Calculated properties

Task: estimate the r2SCAN+rVV10 result for the reaction CoCp(CO)2 → Co(C5H5)(CO)* + CO* (CoCp(CO)2 = dicarbonyl(cyclopentadienyl)cobalt) at a full inhibitor layer of (dimethylamino)trimethylsilane (bound by SiMe3(NMe2) → SiC5H14N* + ½ H2; 2.0 per nm²) on bare Co(0001) slab (supercell area of 1.47 nm²) (remark: not checked against measurements; from a constrained structure, not a true saddle).
Answer: E_TS relative to the separated reactants -1.55 eV, transition-state energy relative to the adsorbed state 0.20 eV and transition-state energy difference between the inhibited and uninhibited surfaces (inhibited − uninhibited, each at its best site) 0.97 eV

Q: What does transition-state theory on r2SCAN+rVV10 give for H2 adsorbed on amorphous Ta2O5 with an OH density of 4.7 nm⁻², functionalized through Ru(chd)(CO)3 → Ru(chd)(CO)2* + CO, chd = cyclohexadiene (supercell area of 1.27 nm²) (remark: not checked against measurements; one patch of a glass that a learned potential made; the precursor's own reaction is doubtful; the slab has a lower form)?
A: The activation energy for molecular desorption from the Arrhenius equation at 250 °C is 0.01 eV, the log10 of the pre-exponential factor for molecular desorption in s⁻¹ at 250 °C is 12.7, the base-10 logarithm of the rate constant for desorption of the intact molecule in s⁻¹ at 150 °C is 12.6, the base-10 logarithm of the rate constant for desorption of the intact molecule in s⁻¹ at 250 °C is 12.6, the base-10 logarithm of the rate constant for desorption of the intact molecule in s⁻¹ at 350 °C is 12.6 and the base-10 logarithm of the rate constant for desorption of the intact molecule in s⁻¹ at 450 °C is 12.6.

Q: What does rev-vdW-DF2//r2SCAN+rVV10 give for the reaction [C4H10N]* + Mo(CO)6 → [C4H10N]Mo(CO)5* + CO at a full inhibitor layer of butylamine (bound by BuNH2 → C4H10N* + ½ H2; 5.6 per nm²) on bare TiN(100) (1.78 nm² cell) (remark: not checked against measurements; from a constrained structure, not a true saddle)?
A: The E_TS relative to the separated reactants is 3.87 eV.

Q: What does transition-state theory on rev-vdW-DF2//r2SCAN+rVV10 give for the reaction OH* + Si(OH)(OtBu)3 → C12H27O4Si* + H2O (Si(OH)(OtBu)3 = tris(tert-butoxy)(hydroxy)silane) at a full inhibitor layer of (dimethylamino)trimethylsilane (bound by SiMe3(NMe2) + H* → SiC3H9* + C2H7N; 2.8 per nm²) on amorphous SiO2 surface with an OH density of 4.1 nm⁻² (1.45 nm² periodic slab, gas held at 10 Pa) (remark: not checked against measurements; one patch of a glass that a learned potential made; the slab has a lower form; with estimated vibrations)?
A: The log10 of the net rate per site in s⁻¹ at 150 °C, ignoring competing reactions is -31.0, the log10 of the net rate per site in s⁻¹ at 250 °C, ignoring competing reactions is -25.7 and the log10 of the net rate per site in s⁻¹ at 350 °C, ignoring competing reactions is -22.2.

Q: What does transition-state theory on optB88-vdW//r2SCAN+rVV10 give for MoO2Cl2 adsorbed on a full inhibitor layer of butanethiol (bound by BuSH + OH* → C4H9S* + H2O; 3.8 per nm²), less one molecule per cell, on monoclinic HfO2(-111) hydroxylated to 2.3 OH/nm² at terminal sites and 2.3 OH/nm² at bridging sites (1.31 nm² periodic slab, gas held at 10 Pa) (remark: not checked against measurements; with estimated vibrations)?
A: The base-10 logarithm of the equilibrium fractional coverage of the intact adsorbate at 400 °C, without reactions is -0.5.

Task: estimate the r2SCAN+rVV10 result for the reaction Si-H* + MoOCl4 → Si-MoOCl3* + HCl on NH2- and H-passivated Si(100)-(2×1) with one of each on every dimer and the NH2 groups lined up on a single side of the row (supercell area of 1.18 nm²) (remark: this method missed its lab check on barriers).
Answer: E_TS relative to the separated reactants -0.44 eV

Task: estimate the optB88-vdW//r2SCAN+rVV10 result for the reaction Mo(PhEt)* + H2 → MoH(PhEt·H)* on AlN(0001), with NH2 on three in four of the top Al atoms and NH3 on the rest, carrying the product of Mo(PhEt)2 → Mo(PhEt)* + PhEt (1.00 nm² cell) (remark: not checked against measurements; a higher saddle may lie on the way; a lower path may exist; its electronic state is in doubt; the adsorbed and transition states count from slightly different forms of the surface; the polar slab has an unscreened field; the precursor's own reaction is doubtful; the reference surface relaxed to a lower form).
Answer: transition-state energy relative to the adsorbed state 0.79 eV

Task: estimate the HSE06-D3(BJ)//r2SCAN+rVV10 result for the reaction Ge-H* + B2H6 → Ge-B2H5* + H2 on Si0.5Ge0.5(100)-(2×1):H (1 H per dimer atom) (supercell area of 1.22 nm²) (remark: not checked against measurements; one random arrangement of the alloy; other bonds change too).
Answer: energy of the adsorbed products relative to the separated reactants -0.10 eV, E(separated products) − E(separated reactants) -0.04 eV and reaction energy for desorption of the gaseous product 0.07 eV

Q: What does transition-state theory on r2SCAN+rVV10 give for the reaction Ru(C6H6)(chd) → Ru(C6H6)* + chd* (Ru(C6H6)(chd) = (benzene)(1,3-cyclohexadiene)ruthenium) on bare C54 TiSi2(001) surface (1.57 nm² periodic slab, gas held at 10 Pa) (remark: this method missed its lab check on sticking probabilities; from a constrained structure, not a true saddle; the adsorbed molecule has a nearly broken bond; the slab has a lower form; with estimated vibrations)?
A: The log10 of the forward prefactor in s⁻¹ at 250 °C, with the adsorbed state as the initial state is 14.1 and the log10 of the rate constant from the adsorbed state in s⁻¹ at 250 °C is 5.1.

Q: What does transition-state theory on optB88-vdW//r2SCAN+rVV10 give for the reaction Si-H* + MoF6 → Si-MoF5* + HF on 4H-SiC(0001), with one H on each top Si atom (0.98 nm² cell, gas at 10 Pa) (remark: r2SCAN+rVV10 missed its lab check on sticking probabilities; an electron probably moves on adsorption; its electronic state is in doubt; on the hexagonally stacked one of this polytype's two terraces; with estimated vibrations)?
A: The log10 of the rate constant from the adsorbed state in s⁻¹ at 250 °C is -12.9.

Task: estimate the r2SCAN+rVV10 result for the reaction MoF6 → MoF5* + F* at a full inhibitor layer of butanethiol (bound by BuSH → C4H9S* + ½ H2; 5.9 per nm²) on bare Mo(110) slab (supercell area of 1.54 nm²) (remark: not checked against measurements; the inhibitors move aside, over an unknown barrier).
Answer: energy of the adsorbed products relative to the separated reactants -1.55 eV

Q: What does ωB97M-V//r2SCAN+rVV10 give for tricarbonyl(cycloheptatriene)molybdenum adsorbed on hydroxylated m-ZrO2(-111) slab carrying 4.5 bridging OH per nm² (supercell area of 1.33 nm²) (remark: not checked against measurements; a lower, reacted state exists; includes a rearrangement of the surface)?
A: The E_ads of the molecule (negative = bound) is -1.17 eV.

Q: What does rev-vdW-DF2//r2SCAN+rVV10 give for the reaction Ru(tmm)(CO)3 → Ru(tmm)(CO)2* + CO* (Ru(tmm)(CO)3 = tricarbonyl(trimethylenemethane)ruthenium) at a full inhibitor layer of aniline (bound by aniline → C6H6N* + ½ H2; 4.0 per nm²), less one molecule per cell, on Ru(0001), with a quarter layer of O in hcp hollows (2×2) (1.76 nm² cell) (remark: not checked against measurements; a higher saddle may lie on the way; from a constrained structure, not a true saddle; the top may be a constrained point on the way into the layer)?
A: The E_TS relative to the separated reactants is -0.17 eV and the transition-state energy difference between the inhibited and uninhibited surfaces (inhibited − uninhibited, each at its best site) is 2.20 eV.

Q: What does r2SCAN+rVV10 give for the reaction Ru(PhEt)(Et-chd·H)* + H2 → RuH(PhEt)(Et-chd·H)* + H* (with that H on an atom that held the fragment) on β-Si3N4(0001) with 6.0 OH and 6.0 NH per nm², carrying the product of O-H* + Ru(PhEt)(Et-chd) → O-Ru(PhEt)(Et-chd·H)* (supercell area of 1.50 nm²) (remark: not checked against measurements; a product has no bond to the surface, and might desorb; other bonds change too; the slab has a lower form)?
A: The energy of the adsorbed products relative to the separated reactants is -0.79 eV.

Q: What does r2SCAN+rVV10 give for the reaction Zr(NMe2)4 → C8H23N4Zr* + H* (by C-H scission; Zr(NMe2)4 = tetrakis(dimethylamido)zirconium) at a full inhibitor layer of aniline (bound by aniline → C6H6N* + ½ H2; 2.7 per nm²), less one molecule per cell, on bare W(110) slab (supercell area of 1.48 nm²) (remark: not checked against measurements)?
A: The E_TS relative to the separated reactants is -0.41 eV, the transition-state energy difference between the inhibited and uninhibited surfaces (inhibited − uninhibited, each at its best site) is 3.37 eV and the energy of the adsorbed products relative to the separated reactants is -1.72 eV.

Task: estimate the r2SCAN+rVV10 result for the reaction C4H9S* → C4H9* + S* at a full inhibitor layer of butanethiol (bound by BuSH → C4H9S* + H*; 3.6 per nm²) on bare CoSi2(111) with the surface stacking sequence Si/Co/Si (supercell area of 1.10 nm²) (remark: this method missed its lab check on layers' densities and losses; the products may lie far above their lowest places).
Answer: reaction energy excluding product desorption -0.69 eV

Task: estimate the r2SCAN+rVV10 result for MoO2Cl2 adsorbed on a full inhibitor layer of aniline (bound by aniline → C6H6N* + ½ H2; 3.4 per nm²), less one molecule per cell, on bare WC(0001) with an outermost W layer (supercell area of 0.88 nm²) (remark: the layer has a lower form).
Answer: shortest Cl–W distance between the molecule and the surface (Cl in the molecule, W in the surface) 2.54 Å, shortest O–W distance between the molecule and the surface (O in the molecule, W in the surface) 2.08 Å, height of the precursor Mo atom above the topmost heavy atom of the undisturbed layer -1.3 Å and Bader net charge of the adsorbate -1.61 e

Q: What does transition-state theory on optB88-vdW//r2SCAN+rVV10 give for the reaction [C4H9S]* + HfCp(OMe)3 → OMe* + [C4H9S]Hf(C5H5)(OMe)2 (HfCp(OMe)3 = (cyclopentadienyl)trimethoxohafnium) at a full inhibitor layer of butanethiol (bound by BuSH → C4H9S* + ½ H2; 6.1 per nm²), less one molecule per cell, on bare Cu(111) slab (1.48 nm² periodic slab, gas held at 10 Pa) (remark: not checked against measurements; from a constrained structure, not a true saddle; with estimated vibrations)?
A: The log10 of the net rate per site in s⁻¹ at 150 °C, ignoring competing reactions is -32.8, the log10 of the net rate per site in s⁻¹ at 250 °C, ignoring competing reactions is -27.3 and the log10 of the net rate per site in s⁻¹ at 350 °C, ignoring competing reactions is -23.5.

Q: What does optB88-vdW//r2SCAN+rVV10 give for the reaction MoCl5 → MoCl4* + Cl* at a full inhibitor layer of FC6H4NH2 (bound by FC6H4NH2 + OH* → C6H5NF* + H2O; 3.6 per nm²), less one molecule per cell, on amorphous Al2O3 surface with an OH density of 7.2 nm⁻² (supercell area of 1.11 nm²) (remark: not checked against measurements; in the adsorbed product the ligand only bridges to the surface; one patch of a glass that a learned potential made; the slab has a lower form)?
A: The energy of the adsorbed products relative to the separated reactants is -1.36 eV.

Q: What does transition-state theory on rev-vdW-DF2//r2SCAN+rVV10 (no better than guessing on published processes) give for the initial uptake of Si3H8 with no inhibitor on Cl-terminated Si(100)-(2×1) (one Cl per dimer atom) vs. a-SiO2 (4.1 OH/nm²) (p_precursor = 10 Pa) (remark: this method missed its lab check on sticking probabilities; first steps on ideal surfaces, not a film's selectivity; one patch of a glass that a learned potential made; the limits are for a further step that takes 1 s or no time; the slab has a lower form; this approach missed its lab check on selectivity; uptake on Cl-terminated Si is rough)?
A: The decadic logarithm of the rate of uptake on Cl-terminated Si normalised to that on SiO2 (lower bound, 400 °C) is -4.0, the decadic logarithm of the rate of uptake on Cl-terminated Si normalised to that on SiO2 (lower bound, 500 °C) is -3.5, the decadic logarithm of the rate of uptake on Cl-terminated Si normalised to that on SiO2 (lower bound, 600 °C) is -3.1, the upper limit of the log10 uptake rate ratio, Cl-terminated Si vs. SiO2, at 400 °C is -2.5, the upper limit of the log10 uptake rate ratio, Cl-terminated Si vs. SiO2, at 500 °C is -2.1 and the upper limit of the log10 uptake rate ratio, Cl-terminated Si vs. SiO2, at 600 °C is -1.8.

Task: estimate the transition-state theory on rev-vdW-DF2//r2SCAN+rVV10 result for the reaction Mo(CO)2(NO)* + H2 → Mo(CO)(NO)(H2)* + CO on amorphous TiO2 with 4.1 OH per nm², carrying the product of O-H* + Mo(MeCp)(CO)2(NO) → O-Mo(CO)2(NO)* + MeCpH (1.46 nm² periodic slab, gas held at 10 Pa) (remark: not checked against measurements; one patch of a glass that a learned potential made; with estimated vibrations).
Answer: log10 of the net rate per site in s⁻¹ at 150 °C, ignoring competing reactions -20.0, log10 of the net rate per site in s⁻¹ at 250 °C, ignoring competing reactions -15.7, log10 of the net rate per site in s⁻¹ at 350 °C, ignoring competing reactions -12.8 and log10 of the net rate per site in s⁻¹ at 450 °C, ignoring competing reactions -10.7

Q: What does rev-vdW-DF2//r2SCAN+rVV10 give for the reaction O-H* + Hf(NMe2)4 → O-Hf(NMe2)3* + HNMe2 (Hf(NMe2)4 = tetrakis(dimethylamido)hafnium) at a full inhibitor layer of bis(dimethylamino)dimethylsilane (bound by SiMe2(NMe2)2 + H* → SiC4H12N* + C2H7N; 1.9 per nm²), less one molecule per cell, on disordered RuO2 layer on Ru(0001), with 3.8 OH per nm² (a model of ruthenium's native oxide) (1.57 nm² cell) (remark: not checked against measurements; its electronic state is in doubt; one patch of a glass that a learned potential made)?
A: The E(separated products) − E(separated reactants) is -2.08 eV.

Q: What does transition-state theory on optB88-vdW//r2SCAN+rVV10 give for the reaction Hf(NMe2)4 → Hf(NMe2)3* + NMe2* (Hf(NMe2)4 = tetrakis(dimethylamido)hafnium) on bare Rh(111) slab (0.99 nm² periodic slab, gas held at 10 Pa) (remark: r2SCAN+rVV10 missed its lab check on sticking probabilities; crowded by its periodic images; its electronic state is in doubt; r2SCAN+rVV10's magnetism here may be an artefact; the product can fall back, so it assumes a further step that takes 1 s; with estimated vibrations)?
A: The log10 of the net rate per site in s⁻¹ at 150 °C, ignoring competing reactions is -7.7, the log10 of the net rate per site in s⁻¹ at 250 °C, ignoring competing reactions is -6.3, the log10 of the net rate per site in s⁻¹ at 350 °C, ignoring competing reactions is -5.4 and the log10 of the net rate per site in s⁻¹ at 450 °C, ignoring competing reactions is -4.7.

Q: What does transition-state theory on rev-vdW-DF2//r2SCAN+rVV10 give for the reaction Mo(NMe2)4 → Mo(NMe2)3* + NMe2* (Mo(NMe2)4 = tetrakis(dimethylamido)molybdenum) on native oxide of tungsten, modeled as amorphous WO3 with 4.1 OH per nm² (1.46 nm² periodic slab, gas held at 10 Pa) (remark: this method missed its lab check on sticking probabilities; from a constrained structure, not a true saddle; its electronic state is in doubt; one patch of a glass that a learned potential made; the product can fall back, so it assumes a further step that takes 1 s; with estimated vibrations)?
A: The log10 of the net rate per site in s⁻¹ at 150 °C, ignoring competing reactions is 2.8, the log10 of the net rate per site in s⁻¹ at 250 °C, ignoring competing reactions is 1.3, the log10 of the net rate per site in s⁻¹ at 350 °C, ignoring competing reactions is -1.4 and the log10 of the net rate per site in s⁻¹ at 450 °C, ignoring competing reactions is -3.4.

Q: What does transition-state theory on rev-vdW-DF2//r2SCAN+rVV10 give for the reaction O-H* + Hf(NMe2)4 → O-Hf(NMe2)3* + HNMe2 (Hf(NMe2)4 = tetrakis(dimethylamido)hafnium) at a full inhibitor layer of 3-hexyne (bound by hexyne + H* → C6H11*; 2.7 per nm²), less one molecule per cell, on amorphous MoO3 surface bearing 4.1 OH groups per square nanometer, a model of the native oxide on Mo metal (1.46 nm² periodic slab, gas held at 10 Pa) (remark: not checked against measurements; a surface atom is drawn up, over an unknown barrier; from a constrained structure, not a true saddle; one patch of a glass that a learned potential made; with estimated vibrations)?
A: The log10 of the net rate per site in s⁻¹ at 150 °C, ignoring competing reactions is 4.1, the log10 of the net rate per site in s⁻¹ at 250 °C, ignoring competing reactions is 4.1 and the log10 of the net rate per site in s⁻¹ at 350 °C, ignoring competing reactions is 3.9.

Task: estimate the r2SCAN+rVV10 result for the reaction O-[C6H11]* + MoO2Cl2 → O-MoOCl2(O[C6H11])* at a full inhibitor layer of 3-hexyne (bound by hexyne + H* → C6H11*; 2.8 per nm²), less one molecule per cell, on wurtzite CoO(0001) with 5.7 bridging OH per nm² (a model of cobalt's native oxide) (1.40 nm² cell) (remark: not checked against measurements; an unconfirmed saddle; its electronic state is in doubt).
Answer: E_TS relative to the separated reactants -0.29 eV and transition-state energy relative to the adsorbed state 1.92 eV

Task: estimate the optB88-vdW//r2SCAN+rVV10 result for bis(ethylcyclopentadienyl)ruthenium adsorbed on a full inhibitor layer of aniline (bound by aniline + OH* → C6H6N* + H2O; 4.9 per nm²), less one molecule per cell, on hydroxylated wurtzite ZnO(0001), with 5.6 bridging OH per nm² (1.44 nm² cell) (remark: not checked against measurements; the polar slab has an unscreened field).
Answer: E_ads of the molecule (negative = bound) -0.89 eV

Q: What does optB88-vdW//r2SCAN+rVV10 give for the reaction Hf(NMe2)4 → C8H23HfN4* + H* (by C-H scission, on the surface's metal atoms; Hf(NMe2)4 = tetrakis(dimethylamido)hafnium) at a full inhibitor layer of bis(dimethylamino)dimethylsilane (bound by SiMe2(NMe2)2 → SiC4H12N* + C2H6N*; 1.3 per nm²), less one molecule per cell, on bare cubic TaN(100), distorted (1.54 nm² cell) (remark: not checked against measurements; its electronic state is in doubt; the ideal slab's distortion is peculiar to this cell)?
A: The E_TS relative to the separated reactants is -3.08 eV, the transition-state energy relative to the adsorbed state is 0.29 eV, the transition-state energy difference between the inhibited and uninhibited surfaces (inhibited − uninhibited, each at its best site) is -0.12 eV and the energy of the adsorbed products relative to the separated reactants is -3.82 eV.